- MgReN3 (No. 15): r²SCAN net moment 0.0 μB/atom
- MnGeTeO6 (No. 149): r2SCAN+U+rVV10 volume 11 Å³/atom